Q: What does DFT-PBE give for hexagonal Sc2AlP3 (No. 187) (in the unit cell of Sc2AlAs3)?
A: The density of states within about 0.2 eV of the Fermi level is 0.181 states/eV per atom.

Q: What does PBE+D3(BJ) give for trigonal VHfSSe3 (No. 156) (uniaxially strained by -1% along [11-20])?
A: The density of states within about 0.2 eV of the Fermi level is 0.312 states/eV per atom, the spin polarisation near the Fermi level is 56.03 %, the largest spin moment on one atom is 1.146 μB, the energy relative to the unstrained cell is 0.780 meV/atom and the uniaxial stress, positive in tension is -1.089 GPa.

Q: What does DFT-PBEsol give for HfZrN2 (P4/nmm)?
A: The density of states within about 0.2 eV of the Fermi level is 0.311 states/eV per atom.

Q: What does DFT (LDA) give for beta′-NbRu?
A: The density of states within about 0.2 eV of the Fermi level is 1.166 states/eV per atom and the mean Fermi velocity is 4.563 10⁵ m/s.

Q: What does DFT-PBEsol give for hexagonal Ti6GaPb (No. 187) (at 4 gigapascals) (remark: doubtful)?
A: The density of states within about 0.2 eV of the Fermi level is 0.833 states/eV per atom.

Q: What does DFT (LDA) give for ThSb2 (P4/nmm) (-0.75% biaxial strain in the (110) plane)?
A: The density of states within about 0.2 eV of the Fermi level is 0.383 states/eV per atom.

Task: estimate the RPBE result for L12 NiAu3 (Pm-3m) (remark: doubtful).
Answer: density of states within about 0.2 eV of the Fermi level 0.641 states/eV per atom and mean Fermi velocity 4.942 10⁵ m/s

Task: estimate the DFT-PBE result for Pd2Au3Ag2Si3 (P2/m) (remark: doubtful).
Answer: density of states within about 0.2 eV of the Fermi level 0.299 states/eV per atom

Task: estimate the DFT (LDA) result for orthorhombic Ti2HfMoSi4 (No. 25) (remark: doubtful: it relaxed to a cell whose proportions differ from the given one's by over 8%).
Answer: density of states within about 0.2 eV of the Fermi level 0.636 states/eV per atom

Q: What does DFT-PBE give for Co5Cu (P-6m2) (+1.5% biaxial strain in the (0001) plane)?
A: The density of states within about 0.2 eV of the Fermi level is 0.877 states/eV per atom, the spin polarisation near the Fermi level is -62.83 %, the largest spin moment on one atom is 1.626 μB, the energy relative to the unstrained cell is 5.935 meV/atom and the mean in-plane stress, positive in tension is 5.791 GPa.

Q: What does DFT (LDA) give for rhombohedral NiCu2Al (No. 166) (under uniaxial strain of +2.25% in the [0001] direction, other dimensions fixed)?
A: The density of states within about 0.2 eV of the Fermi level is 0.617 states/eV per atom and the mean Fermi velocity is 4.440 10⁵ m/s.

Task: estimate the PBE+D3(BJ) result for As (Cmce).
Answer: density of states within about 0.2 eV of the Fermi level 0.088 states/eV per atom